compound  system  theory  remark  result
Si0.5Ge0.5(100)-(2×1), with one F on each dimer atom  etch step H(g) → H (on the site's neighbour Si), with the surface's Ge-Si parted (the first reaction of H• near the Si-Si back bond of (*GeF)(*Si)2SiF), at a site with one Si that starts bonded to Si at 2.35, Ge at 2.40, Ge at 2.40 and Ge at 2.40 Å, 1.22 nm² cell  RPBE//r²SCAN+rVV10  not checked against measurements; one random arrangement of the alloy  reaction energy (from the separated reactants to the product) -1.15 eV
reaction Ru(C6H6)* + O* → Ru(cyclo[CCHCHCHCHCH])* + OH* on Ru(10-15)  -  rev-vdW-DF2  this method puts whole depositions too far uphill  reaction energy (each species adsorbed separately) 0.42 eV
surface reaction N2H4* + Cl* ⟶ NH2NH* + HCl* on the Mo(321) slab  -  r²SCAN+rVV10//rev-vdW-DF2  not checked against measurements  reaction energy (each species adsorbed separately) 1.76 eV
B–N bond cleavage in adsorbed BN on Rh(211), leaving B* and N*  -  rev-vdW-DF2  not checked against measurements  reaction energy (each species adsorbed separately) 0.01 eV
amorphous SiO2 with 4.1 OH per nm²  reaction O-[C3H9Si]* + RuCp2 → O-Ru(C5H5)* + [C3H9Si]C5H5 (RuCp2 = bis(cyclopentadienyl)ruthenium) at a full inhibitor layer of (dimethylamino)trimethylsilane (bound by SiMe3(NMe2) + H* → SiC3H9* + C2H7N; 2.8 per nm²), less one molecule per cell,, 1.45 nm² cell  r²SCAN+rVV10  not checked against measurements; one patch of a glass that a learned potential made; the slab has a lower form  reaction energy (from the separated reactants to the adsorbed products) 2.09 eV; reaction energy (from the separated reactants to the separated products) 3.17 eV
bare W(110)  reaction MoO2(acac)2 → MoO2(acac)* + acac* (MoO2(acac)2 = bis(acetylacetonato)dioxomolybdenum), 1.48 nm² cell  RPBE//r²SCAN+rVV10  not checked against measurements; other bonds change too  reaction energy (from the separated reactants to the adsorbed products, with the surface annealed) -2.34 eV
elementary step WO2F* + * → WOF* + O* on tetragonal WSi2(112) with Si termination  -  rev-vdW-DF2  this method puts whole depositions too far uphill; the surface itself rearranges  reaction energy (each species adsorbed separately) 0.07 eV
2×1 reconstruction of Si(100) with one NH2 and one H coadsorbed on each dimer and NH2 at the same end of every dimer in a row  reaction NH2* + BuSH → SBu* + NH3 (BuSH = butanethiol), 1.18 nm² cell  ωB97M-V//r²SCAN+rVV10  not checked against measurements  reaction energy (from the separated reactants to the adsorbed products) -0.84 eV; reaction energy (from the separated reactants to the separated products) -0.48 eV; desorption energy of the gaseous product 0.36 eV
otherwise unpassivated Ge(001)-(2×1)  reaction GeH2* → Ge* + H2(g) (elimination from an adsorbed fragment; the group's H leaves with one of its own H atoms) bridging neighbouring atoms of two dimers in one row (Ge and Ge), 2.56 nm² cell  RPBE//r²SCAN+rVV10  not checked against measurements; other bonds change too; the surface rearranged as it relaxed  reaction energy (to the separated products) 0.18 eV; reaction energy (to the adsorbed products, before desorption) 0.93 eV
cyclo[CH2CH2CHCHCH]* → CpH* + H* on Al-terminated Al3Ta(110)  -  rev-vdW-DF2  not checked against measurements  reaction energy (each species adsorbed separately) 0.81 eV
Ir(111) with 1.0×10¹⁴ Br/cm² on its terrace  etch step *IrBr + *Br → IrBr2(g) (the Ir is an adatom, and takes Br from the terrace), 1.02 nm² cell  RPBE//r²SCAN+rVV10  not checked against measurements; the open-shell product is less sure  reaction energy (to the separated products) 3.42 eV; desorption energy of the gaseous product 3.30 eV
pristine Cu(111)  reaction [CH3O3S]* + Hf(NMe2)4 → NMe2* + [CH3O3S]Hf(NMe2)3* (Hf(NMe2)4 = tetrakis(dimethylamido)hafnium) at a full inhibitor layer of methanesulfonic acid (bound by MeSO3H → CH3SO3* + ½ H2; 5.4 per nm²), 1.48 nm² cell  optB88-vdW//r²SCAN+rVV10  not checked against measurements; a surface atom is drawn up, over an unknown barrier; includes a rearrangement of the surface; the reference layer relaxed to a lower form  reaction energy (from the separated reactants to the adsorbed products) -1.23 eV
amorphous Si3N4 with 4.3 NH2 and 4.3 NH per nm²  reaction C5H9O2* + H2 → tBuCOOH + H* at a full inhibitor layer of pivalic acid (bound by tBuCOOH + NH2* → C5H9O2* + NH3; 3.4 per nm²), 1.16 nm² cell  ωB97M-V//r²SCAN+rVV10  r2SCAN+rVV10 missed its lab check on layers' densities and losses; its edge-sharing tetrahedra may be unusually reactive; one patch of a glass that a learned potential made; the slab has a lower form  reaction energy (from the separated reactants to the adsorbed products) 0.24 eV; reaction energy (from the separated reactants to the separated products) 1.27 eV; desorption energy of the gaseous product 1.03 eV
reaction star-C4* → CCC* + C* on Si-terminated tetragonal MoSi2(112)  star-C4: three bare carbon atoms around a fourth  optB88-vdW//rev-vdW-DF2  not checked against measurements; the surface itself rearranges  reaction energy (each species adsorbed separately) -0.31 eV
formation of TiI2* and an adsorbed iodine atom from TiI3* on silicon-terminated C49-type TiSi2(021) (Miller indices for a < c < b)  -  rev-vdW-DF2  this method puts whole depositions too far uphill  reaction energy (each species adsorbed separately) -0.39 eV
a-HfO2 slab with 6.7 surface OH per nm²  reaction O-H* + Hf(MeCp)2Me(OMe) → O-Hf(MeCp)2Me* + MeOH (Hf(MeCp)2Me(OMe) = methoxo(methyl)bis(methylcyclopentadienyl)hafnium) at a full inhibitor layer of bis(dimethylamino)dimethylsilane (bound by SiMe2(NMe2)2 + H* → SiC4H12N* + C2H7N; 1.7 per nm²), less one molecule per cell,, 1.19 nm² cell  rev-vdW-DF2//r²SCAN+rVV10  not checked against measurements; a spectator ligand has slipped on or left its metal; one patch of a glass that a learned potential made  reaction energy (from the separated reactants to the adsorbed products) -0.09 eV
elementary step SiCl2F* + * → SiCl2* + F* on NbSi2(10-12) with Si termination  -  rev-vdW-DF2  not checked against measurements  reaction energy (each species adsorbed separately) 0.17 eV